compound & symmetry & case & method & remark & result \\
\hline
InSbS3 & C2/m & - & rVV10 & doubtful & hole effective mass (harmonic mean over directions) 0.834 m_0 \\
Mg$_{2}$CdZnTe$_{4}$ & Cm, monoclinic & - & HSEsol & - & hole effective mass (harmonic mean over directions) 0.385 m_0 \\
zinc metasilicate & R3c, rhombohedral & - & AK13 & - & hole effective mass (harmonic mean over directions) 2.038 m_0 \\
CdMg$_{3}$Zn$_{2}$O$_{6}$ & Cm, monoclinic & - & PBEsol & doubtful & hole effective mass (harmonic mean over directions) 1.100 m_0 \\
ZnPb2SnSe2S2 & P21/m & - & PBEsol & - & hole effective mass (harmonic mean over directions) 0.177 m_0 \\
scheelite-type SrMoO4 & I41/a & - & rVV10+U & - & hole effective mass (harmonic mean over directions) 2.521 m_0 \\
FrRbMnF6 & F-43m & - & PBEsol & doubtful & hole effective mass (harmonic mean over directions) 5.284 m_0 \\
SiGeC$_{2}$ & Pmn2$_{1}$, orthorhombic & - & GFN1-xTB (tight binding) & - & hole effective mass (harmonic mean over directions) 0.818 m_0; Hill shear modulus 99.52 GPa; Young's modulus (Voigt–Reuss–Hill average) 250.9 GPa; E$_{mix}$ (ref. SiC and GeC, both P42/mnm) -72.15 meV per atom; isotropic Poisson ratio (VRH) 0.261; calculated Vickers hardness (empirical relation) 15.03 GPa \\
Ba$_{2}$SiSe$_{2}$S$_{3}$ & Cm, monoclinic & - & PBEsol & - & hole effective mass (harmonic mean over directions) 0.934 m_0 \\
PdTl$_{2}$F$_{6}$ & P$\bar{3}$m1, trigonal & - & PBEsol & - & hole effective mass (harmonic mean over directions) 1.624 m_0; Hill shear modulus 9.08 GPa; Young's modulus (Voigt–Reuss–Hill average) 24.60 GPa; C$_{11}$ 50.78 GPa; C$_{12}$ 26.97 GPa \\
Sr$_{4}$BiSbO & Cmcm, orthorhombic & - & r2SCAN & - & hole effective mass (harmonic mean over directions) 0.278 m_0; E$_{mix}$ (ref. Sr$_{4}$Bi$_{2}$O and Sr$_{4}$Sb$_{2}$O, both I4/mmm) 0.462 meV per atom \\
W$_{2}$S$_{3}$Se & Cm, monoclinic & freestanding sheet, 2 layers & r2SCAN+rVV10 & - & hole effective mass (harmonic mean over directions) 1.119 m_0 \\
CdSr$_{2}$Ca$_{2}$O$_{5}$ & Cm, monoclinic & - & r2SCAN & doubtful & hole effective mass (harmonic mean over directions) 1.296 m_0 \\
SrThCl$_{6}$ & R$\bar{3}$, rhombohedral & - & SOGGA & doubtful & hole effective mass (harmonic mean over directions) 3.634 m_0 \\
Sr2Zn3O5 & Immm & - & r2SCAN+D3(BJ) & - & hole effective mass (harmonic mean over directions) 1.272 m_0 \\
CuCdGaS$_{3}$ & Cm, monoclinic & - & r2SCAN+SOC & doubtful & hole effective mass (harmonic mean over directions) 0.415 m_0 \\
Ba2SrB2O6 & C2/m & - & WC & doubtful & hole effective mass (harmonic mean over directions) 1.679 m_0 \\
silicon(IV) oxide & Ibam, orthorhombic & - & r2SCAN & doubtful & hole effective mass (harmonic mean over directions) 3.323 m_0 \\
Ca$_{2}$PbI$_{6}$ & P$\bar{3}$1m, trigonal & freestanding sheet, 1 layer & rVV10 & - & hole effective mass (harmonic mean over directions) 1.395 m_0 \\
Ga$_{2}$SiSe & I$\bar{4}$2d, tetragonal & - & PBEsol & - & hole effective mass (harmonic mean over directions) 0.167 m_0; Hill shear modulus 33.27 GPa; Young's modulus (Voigt–Reuss–Hill average) 84.94 GPa; C$_{11}$ 92.40 GPa; C$_{12}$ 50.46 GPa; C$_{13}$ 46.92 GPa \\
WMoSSe$_{3}$ & P2$_{1}$/m, monoclinic & - & r2SCAN+D3(BJ) & - & hole effective mass (harmonic mean over directions) 0.854 m_0 \\
K$_{7}$LiO$_{4}$ & P$\bar{4}$3m, cubic & - & r2SCAN & - & hole effective mass (harmonic mean over directions) 4.102 m_0 \\
Zn$_{3}$HgSe$_{2}$Te$_{2}$ & Cm, monoclinic & - & r2SCAN & - & hole effective mass (harmonic mean over directions) 0.197 m_0; E$_{mix}$ (ref. Hg$_{2}$SeTe and Zn$_{2}$SeTe, both I$\bar{4}$2m) 8.775 meV per atom \\
Rb$_{4}$ICl$_{7}$ & Amm2, orthorhombic & - & r2SCAN & doubtful & hole effective mass (harmonic mean over directions) 1.901 m_0 \\
CaH$_{2}$PbO$_{2}$Br$_{2}$ & Cm, monoclinic & - & HLE16 & doubtful & hole effective mass (harmonic mean over directions) 2.835 m_0 \\
La2TaNbO8 & C2 & - & r2SCAN & doubtful & hole effective mass (harmonic mean over directions) 1.952 m_0 \\
Mg$_{2}$SeTe & P4/mmm, tetragonal & - & LDA & doubtful & hole effective mass (harmonic mean over directions) 0.314 m_0 \\
RbKCa$_{2}$Sb$_{2}$ & P4mm, tetragonal & - & vdW-DF2 & - & hole effective mass (harmonic mean over directions) 2.655 m_0 \\
Mg$_{4}$CdHgSe$_{6}$ & P1, triclinic & - & HSE06 & doubtful & hole effective mass (harmonic mean over directions) 0.453 m_0 \\
Cd4MgS3Se2 & Cm & - & PBEsol & - & hole effective mass (harmonic mean over directions) 0.313 m_0 \\
Ca$_{2}$HfPbO$_{6}$ & P2$_{1}$/c, monoclinic & - & PBEsol & doubtful & hole effective mass (harmonic mean over directions) 1.266 m_0 \\
ZrPtSe4 & C2/m & - & r2SCAN+rVV10+SOC & - & hole effective mass (harmonic mean over directions) 0.545 m_0 \\